formula & space group & case & theory & minimum surface energy among (001) terminations at the S-rich end of the chemical potential range [J/m^2] \\
\hline
Zr$_{4}$C$_{3}$S & P6$_{3}$/mmc & face: (0 0 1), rich: S & DFT-r2SCAN & 1.49 \\